Relaxed structures from a DFT study of atomic N adsorbed on fluorinated wurtzite ZnO(0001), with 5.6 bridging F per nm²

They can include metastable forms and reference structures, such as a clean host or a free molecule. Learned potentials proposed many of the starting structures, and made any amorphous part.

A slab (F6H6NO48Zn48, net moment 3 μB), relaxed in r2SCAN+rVV10 with the first 54 atoms held:
109
Lattice="11.174 0 0 -5.587 9.677 0 0 0 28" pbc="T T F"
H 0.863 1.576 5
H 6.45 1.576 5
H 0.863 4.802 5
H 6.45 4.801 5
H 0.863 8.027 5
H 6.45 8.027 5
O 0.86 1.577 5.964
O 6.447 1.577 5.964
O 3.672 3.197 5.997
O 9.259 3.197 5.997
O 0.86 4.803 5.964
O 6.447 4.803 5.964
O -1.915 6.423 5.997
O 3.672 6.423 5.997
O 0.86 8.028 5.964
O 6.447 8.029 5.964
O -1.915 9.648 5.997
O 3.672 9.649 5.997
Zn 4.475 1.585 6.592
Zn 10.062 1.585 6.592
Zn 1.898 3.19 6.626
Zn 7.486 3.19 6.626
Zn -1.112 4.81 6.592
Zn 4.475 4.81 6.592
Zn -3.688 6.416 6.626
Zn 1.899 6.416 6.626
Zn -1.112 8.036 6.592
Zn 4.475 8.036 6.592
Zn -3.688 9.642 6.626
Zn 1.898 9.642 6.626
O 4.606 1.587 8.586
O 10.193 1.587 8.586
O 1.752 3.179 8.559
O 7.339 3.179 8.559
O -0.981 4.812 8.586
O 4.606 4.812 8.586
O 1.752 6.405 8.559
O 7.339 6.405 8.559
O -0.981 8.038 8.586
O 4.606 8.038 8.586
O -3.836 9.63 8.559
O 1.752 9.63 8.559
Zn 3.638 3.2 9.166
Zn 9.225 3.2 9.166
Zn -1.949 6.425 9.166
Zn 3.638 6.425 9.166
Zn -1.949 9.651 9.166
Zn 3.638 9.651 9.166
Zn 0.864 1.565 9.272
Zn 6.451 1.565 9.272
Zn 0.864 4.791 9.272
Zn 6.451 4.79 9.272
Zn 0.864 8.016 9.272
Zn 6.451 8.016 9.272
O 3.616 3.201 11.134
O 3.61 6.413 11.14
O 6.418 1.573 11.241
O 9.226 3.202 11.214
O 0.891 4.85 11.241
O 6.449 4.793 11.223
O -1.947 6.394 11.16
O 0.872 8.069 11.22
O 3.601 9.634 11.165
O -1.997 9.674 11.167
O 0.881 1.514 11.259
O 6.461 7.982 11.25
Zn 1.775 3.181 11.629
Zn 10.154 1.544 11.733
Zn 4.553 4.811 11.749
Zn -1.026 8.049 11.677
Zn 4.552 8.011 11.747
Zn 4.532 1.606 11.797
Zn -0.979 4.825 11.792
Zn 7.337 3.179 11.858
Zn 7.402 6.369 11.885
Zn 1.81 6.487 11.904
Zn -3.793 9.565 11.936
Zn 1.776 9.665 11.919
O -1.071 8.063 13.624
O 10.136 1.546 13.732
O 1.465 3.368 13.719
O 4.546 4.775 13.679
O 4.536 7.997 13.71
O 4.404 1.704 13.758
O -0.889 4.777 13.833
O 7.353 0.084 13.934
O 7.367 3.165 13.872
O 7.497 6.251 13.893
O 1.83 6.706 13.867
Zn 9.25 3.2 14.02
O -3.792 9.353 13.997
Zn -1.813 6.435 14.321
Zn -1.884 9.672 14.323
Zn 3.69 6.351 14.447
Zn 6.323 7.728 14.443
Zn 3.615 9.568 14.356
Zn 6.245 1.624 14.548
Zn 6.334 4.75 14.517
Zn 0.675 8.199 14.519
N 1.793 2.543 14.62
Zn 0.553 0.977 14.661
Zn 3.815 3.322 14.741
Zn 0.849 5.252 14.695
F 2.605 4.798 15.641
F 5.287 0.008 15.666
F 5.462 6.355 15.676
F -0.261 6.575 15.743
F 5.517 3.189 15.796
F 10.578 0.008 15.88
